Formula & Symmetry & Theory & Result & lab value \\
\hline
Pd$_6$S$_5$Te & R32 & r²SCAN & ρ 7.433 g/cm³; average nearest-neighbor distance ⟨d$_{NN}$⟩ 2.498 angstrom; cell parameter a 6.440 angstrom; cell length c 17.29 angstrom; average nearest-neighbor distance around Te (CN = 6) 2.675 angstrom; average nearest-neighbor distance around S (CN = 6) 2.574 angstrom & - \\
Ba2SrTi2O7 & Cmmm & HSE & ρ 5.765 g/cm³; average nearest-neighbor distance ⟨d$_{NN}$⟩ 2.144 angstrom; cell parameter a 5.605 angstrom; b lattice parameter 20.91 angstrom; cell length c 5.604 angstrom; average nearest-neighbor distance around Sr (CN = 9) 2.719 angstrom & - \\
ordered Mg$_{0.6}$Zn$_{0.4}$S$_{0.2}$Se$_{0.8}$ & C2 & GGA-PBEsol & ρ 3.838 g/cm³; average nearest-neighbor distance ⟨d$_{NN}$⟩ 2.430 angstrom; cell parameter a 12.79 angstrom; b lattice parameter 5.761 angstrom; cell length c 9.093 angstrom; ∠(a, c) of the conventional cell 134.6 deg & - \\
Ba2SrAl2SnO9 & P-3m1 & r²SCAN & ρ 6.068 g/cm³; average nearest-neighbor distance ⟨d$_{NN}$⟩ 2.105 angstrom; cell parameter a 5.598 angstrom; cell length c 6.847 angstrom; average nearest-neighbor distance around Sr (CN = 12) 2.770 angstrom; average nearest-neighbor distance around Ba (CN = 12) 2.813 angstrom & - \\
S$_2$Sb$_3$Se & P1 & rev-vdW-DF2 & ρ 5.162 g/cm³; average nearest-neighbor distance ⟨d$_{NN}$⟩ 2.592 angstrom; cell parameter a 5.617 angstrom; b lattice parameter 7.501 angstrom; cell length c 8.716 angstrom; average nearest-neighbor distance around Se (CN = 2) 2.713 angstrom & - \\
ordered Sc$_3$AsSe$_{1.5}$S$_{0.5}$ & C2 & r²SCAN & ρ 4.766 g/cm³; average nearest-neighbor distance ⟨d$_{NN}$⟩ 2.655 angstrom; cell parameter a 6.642 angstrom; b lattice parameter 11.52 angstrom; cell length c 6.646 angstrom; ∠(a, c) of the conventional cell 109.4 deg & - \\
GeTe & C2/m & rVV10 & ρ 5.135 g/cm³; average nearest-neighbor distance ⟨d$_{NN}$⟩ 2.634 angstrom; average nearest-neighbor distance around Ge (CN = 4) 2.640 angstrom & GeTe (R3m): density = 6.14 g/cm³ \\
FeRu$_5$Sn$_6$ & C2/m & GGA-PBEsol & ρ 9.238 g/cm³; average nearest-neighbor distance ⟨d$_{NN}$⟩ 2.651 angstrom; cell parameter a 10.86 angstrom; b lattice parameter 8.720 angstrom; cell length c 5.402 angstrom; ∠(a, c) of the conventional cell 116.5 deg & - \\
Hf4V4SiGe3 & Amm2 & r²SCAN & ρ 9.908 g/cm³; average nearest-neighbor distance ⟨d$_{NN}$⟩ 2.623 angstrom; cell parameter a 5.220 angstrom; b lattice parameter 5.221 angstrom; cell length c 14.31 angstrom; average nearest-neighbor distance around Ge (CN = 9) 2.673 angstrom & - \\
ordered Mg$_{0.25}$Cd$_{0.75}$Se$_{0.25}$Te$_{0.75}$ & Pm & r²SCAN & ρ 5.161 g/cm³; average nearest-neighbor distance ⟨d$_{NN}$⟩ 2.728 angstrom; cell parameter a 7.852 angstrom; b lattice parameter 4.550 angstrom; cell length c 7.856 angstrom; ∠(a, c) of the conventional cell 109.3 deg & - \\
Mo$_3$Ni$_4$Ru$_6$Ta$_3$ & Fmm2 & r²SCAN & ρ 12.39 g/cm³; average nearest-neighbor distance ⟨d$_{NN}$⟩ 2.608 angstrom; cell parameter a 7.521 angstrom; b lattice parameter 7.652 angstrom; cell length c 15.57 angstrom; average nearest-neighbor distance around Mo (CN = 12) 2.753 angstrom & - \\
vanadium oxyphosphate (VPO$_5$) & P4/nmm & r²SCAN & ρ 3.340 g/cm³; average nearest-neighbor distance ⟨d$_{NN}$⟩ 1.543 angstrom; cell parameter a 6.108 angstrom; cell length c 4.316 angstrom; average nearest-neighbor distance around V (CN = 6) 1.960 angstrom & - \\
O$_6$SSe$_2$Yb$_6$ & P$\bar{3}$1m & HSE & ρ 9.271 g/cm³; average nearest-neighbor distance ⟨d$_{NN}$⟩ 2.342 angstrom; cell parameter a 6.442 angstrom; cell length c 6.601 angstrom; average nearest-neighbor distance around Se (CN = 6) 2.883 angstrom; average nearest-neighbor distance around S (CN = 6) 2.865 angstrom & - \\
CsRb3OBr2 & Immm & HSE & ρ 3.392 g/cm³; average nearest-neighbor distance ⟨d$_{NN}$⟩ 2.958 angstrom; cell parameter a 5.533 angstrom; b lattice parameter 5.730 angstrom; cell length c 17.45 angstrom; mean Rb NN distance 2.715 angstrom & - \\
RhNiSiGe3 & Cm & r²SCAN & ρ 7.239 g/cm³; average nearest-neighbor distance ⟨d$_{NN}$⟩ 2.424 angstrom; average nearest-neighbor distance around Si (CN = 4) 2.458 angstrom; average nearest-neighbor distance around Ge (CN = 4) 2.484 angstrom & - \\
ordered Mg$_{0.25}$Zn$_{0.25}$Hg$_{0.5}$S$_{0.25}$Te$_{0.75}$ & Pm & GGA-PBEsol & ρ 6.289 g/cm³; average nearest-neighbor distance ⟨d$_{NN}$⟩ 2.584 angstrom; cell parameter a 7.506 angstrom; b lattice parameter 4.414 angstrom; cell length c 7.597 angstrom; ∠(a, c) of the conventional cell 108.2 deg & - \\
ordered Ba$_{0.75}$Sr$_{0.25}$AuSn & C2/m & GGA-PBEsol & ρ 8.147 g/cm³; average nearest-neighbor distance ⟨d$_{NN}$⟩ 2.978 angstrom; cell parameter a 20.51 angstrom; b lattice parameter 4.696 angstrom; cell length c 8.118 angstrom; ∠(a, c) of the conventional cell 113.3 deg & - \\
RbK2Ag3C6 & C2/m & r²SCAN & ρ 3.106 g/cm³; average nearest-neighbor distance ⟨d$_{NN}$⟩ 1.898 angstrom; cell parameter a 12.21 angstrom; b lattice parameter 6.150 angstrom; cell length c 8.106 angstrom; ∠(a, c) of the conventional cell 100.8 deg & - \\
ordered KAlSe$_{1.5}$S$_{0.5}$ & P1 & HSE & ρ 2.756 g/cm³; average nearest-neighbor distance ⟨d$_{NN}$⟩ 2.561 angstrom; cell parameter a 6.031 angstrom; b lattice parameter 6.928 angstrom; cell length c 6.965 angstrom; average nearest-neighbor distance around S (CN = 2) 2.251 angstrom & - \\
ordered Mg$_{0.25}$Zn$_{0.75}$CN$_2$ & C2 & HSE & ρ 2.900 g/cm³; average nearest-neighbor distance ⟨d$_{NN}$⟩ 1.418 angstrom; cell parameter a 10.45 angstrom; b lattice parameter 9.001 angstrom; cell length c 5.411 angstrom; ∠(a, c) of the conventional cell 121.2 deg & - \\
BiGa$_4$PSb$_2$ & P$\bar{4}$2m & r²SCAN & ρ 5.821 g/cm³; average nearest-neighbor distance ⟨d$_{NN}$⟩ 2.526 angstrom; cell parameter a 6.025 angstrom; cell length c 5.990 angstrom; average nearest-neighbor distance around Bi (CN = 4) 2.691 angstrom; average nearest-neighbor distance around Sb (CN = 4) 2.646 angstrom & - \\
ordered Cd$_{0.5}$Zn$_{0.5}$GeAs$_2$ & I$\bar{4}$ & GGA-PBEsol & ρ 5.444 g/cm³; average nearest-neighbor distance ⟨d$_{NN}$⟩ 2.467 angstrom; cell parameter a 5.801 angstrom; cell length c 11.29 angstrom; average nearest-neighbor distance around Ge (CN = 4) 2.451 angstrom & - \\
NbSeTe$_2$ & Pm & r2SCAN+D3(BJ) & ρ 6.926 g/cm³; average nearest-neighbor distance ⟨d$_{NN}$⟩ 2.738 angstrom; cell parameter a 5.924 angstrom; b lattice parameter 3.568 angstrom; cell length c 9.834 angstrom; ∠(a, c) of the conventional cell 99.90 deg & - \\
In6Ga2NAs7 & P1 & r²SCAN & ρ 6.139 g/cm³; average nearest-neighbor distance ⟨d$_{NN}$⟩ 2.435 angstrom; cell parameter a 7.097 angstrom; b lattice parameter 7.168 angstrom; cell length c 7.267 angstrom; mean Ga NN distance 2.046 angstrom & - \\